DFT results

orthorhombic SrGa₃Sn (Imm2, orthorhombic) by r2SCAN meta-GGA => average Bader charge of Sr 1.42 e, average Bader charge of Ga -0.28 e, average Bader charge of Sn -0.57 e
orthorhombic LaZnInSe₃ (Pnma, orthorhombic) by r2SCAN+rVV10 shifted to the HSE06 gap => static index of refraction (electronic only) 2.95, high-frequency dielectric constant ε∞ 8.71, refractive index at 589 nm 3.32, birefringence Δn at long wavelengths 0.085, refractive-index anisotropy at 589 nm 0.073, direct optical absorption onset E_onset at 1 μm⁻¹ 1.76 eV
PdPt3As (Cmcm) by r2SCAN meta-GGA => As 4p PDOS per atom integrated over occupied states 3.3, As 4p-band center vs. EF (occupied states) -5.92 eV
hexagonal Ta₂NiGa₃ (P6₃/mmc, hexagonal) by r2SCAN meta-GGA => interband ε2 averaged over 800–2500 nm 39
CeSeBr (P21/c) by r2SCAN+rVV10 => bromine 4p band centre (filled states only, valence band top at zero) -3.73 eV
orthorhombic KGaOS (Pmc2₁, orthorhombic) by r2SCAN shifted to the HSE06 gap => refractive index along the a axis at 589 nm 2.04, refractive index at 589 nm for light polarized along b 1.88, nc(589 nm) 1.82
Pt3GeBi2 (Cmcm) by r2SCAN meta-GGA => shortest Pt–Ge distance 2.55 Å, shortest Pt–Bi distance 2.85 Å
tetragonal Ni₉GaSi₂ (P4/mmm, tetragonal) by r2SCAN meta-GGA => Si 3p PDOS per atom integrated over occupied states 3.0, Si 3p-band center vs. EF (occupied states) -5.10 eV
trigonal K₃ScU₂O₉ (P3̄m1, trigonal) by r2SCAN with spin–orbit coupling => valence-band spin splitting Δv 0.00 meV, α (VB spin splitting) 0.00 eV Å, spin splitting of the conduction band 0.00 meV, conduction band spin splitting parameter αc 0.00 eV Å
trigonal Tb₂GeBr₂ (P3̄m1, trigonal) by r2SCAN+rVV10 shifted to the HSE06 gap => refractive index perpendicular to the c axis at 589 nm 2.10, nc(589 nm) 3.17
hexagonal HfTi₂ (P6/mmm, hexagonal) by r2SCAN meta-GGA => average Bader volume of Hf 21.5 Å³, average Bader volume of Ti 18.0 Å³
rhombohedral AuSn₂S (R3̄m, rhombohedral) by r2SCAN meta-GGA => real dielectric function ε1(633 nm) -8.2, imaginary dielectric function ε2(633 nm) 27